First-principles data

| compound | space group | case | theory | remark | formation energy E_f [eV] |
|---|---|---|---|---|---|
| ScAlN2 | R3m | neutral Sc vacancy (site 1 of 2), 32-atom cell, from the pure elements | SCAN+rVV10 | doubtful: it includes the strain energy of another functional's geometry | 9.2 |